Formula; Space group; Case; Method; Result
Sr9In3N2; P-3m1; -; DFT (r2SCAN); states at the Fermi level 0.12 per eV per atom
Bi2BaO6; Fddd, no. 70; -; DFT (r2SCAN); "electrons per atom (filled shells, O 2p) 5.0; band centre from the valence band top (filled shells, O 2p) -1.55 eV"
MoOF4 (molybdenum oxide tetrafluoride); P2_1/c, no. 14; -; r²SCAN+rVV10; "nearest neighbours (Mo–O) 1.65 Å; nearest neighbours (Mo–F) 1.83 Å"
PtNa2Se2; Cmc2_1, no. 36; -; hybrid DFT (HSE06); "computed least direct gap 2.40 eV; computed band gap with spin-orbit coupling 1.82 eV; computed least direct gap with spin-orbit coupling 2.28 eV"
GeSi; C2/m; -; DFT (r2SCAN); "electrons per atom (filled shells, Ge 4s) 1.3; band centre from the valence band top (filled shells, Ge 4s) -8.98 eV; electrons per atom (filled shells, Ge 4p) 2.8; band centre from the valence band top (filled shells, Ge 4p) -3.33 eV; electrons per atom (filled shells, Si 3p) 2.7; band centre from the valence band top (filled shells, Si 3p) -3.55 eV"
Ti2GeO6; Ibam, no. 72; -; DFT (r2SCAN); r2SCAN gap without the coupling 4.43 eV
Sr2Pd4Zn3Ge; P-4m2; -; DFT (r2SCAN); "colour CIELAB (L*) 83; colour CIELAB (a*) 0.00; colour CIELAB (b*) 7; colour CIELAB (C*) 7"
Sn5Ga3; P4/mmm, no. 123; -; DFT (r2SCAN); "width of hyperbolic range 0.00 eV; mean interband ε2 from 800 to 2500 nm 43"
IrRhSr2O6; C2/m, no. 12; -; hybrid DFT (HSE06); computed least direct gap 1.07 eV
Pt2Pd9Co; P4/mmm, no. 123; -; DFT (r2SCAN); states at Fermi level with spin-orbit coupling 1.18 per eV per atom
Al3Sr7N2; Cmmm, no. 65; -; DFT (r2SCAN); "electrons per atom (filled shells, Al 3p) 3.0; band centre from the Fermi level (filled shells, Al 3p) -0.92 eV; electrons per atom (filled shells, N 2p) 4.9; band centre from the Fermi level (filled shells, N 2p) -1.49 eV"
SnIn2AgBa; Imm2, no. 44; 119Sn Mössbauer spectrum; DFT (r2SCAN); "isomer shift against CaSnO3 or SnO2 (Sn) 1.98 mm/s; quadrupole splitting (Sn) 0.58 mm/s; field gradient Vzz (Sn) -6.55 ×10²¹ V/m²; field gradient's asymmetry (Sn) 0.63"
MnIn2Br6Cl2; C2/m; -; r²SCAN+U+rVV10; largest spin moment within a sphere 4.51 μB
ZnMg3Ca2; P6_3/mmc, no. 194; -; DFT (r2SCAN); "plasma frequency 3.96 eV; rms Fermi velocity 5.37 ×10⁵ m/s; resistivity times mean free path 17.9 ×10⁻¹⁶ Ω m²; lowest plasma frequency 3.80 eV; highest plasma frequency 4.26 eV; resistivity times mean free path along best axis 16.0 ×10⁻¹⁶ Ω m²"
IrLi6O6; R-3, no. 148; -; DFT (r2SCAN); "sizes of spin moments (with spin-orbit coupling, Ir) 1.12 μB; sizes of spin moments (with spin-orbit coupling, O) 0.16 μB"
LaNiGa2Al4; P4/mmm; -; DFT (r2SCAN); "interband ε2 (0.5 eV) 44; interband ε2 (0.75 eV) 40; interband ε2 (1 eV) 29; interband ε2 (1.25 eV) 27; interband ε2 (1.5 eV) 26; interband ε2 (2 eV) 20"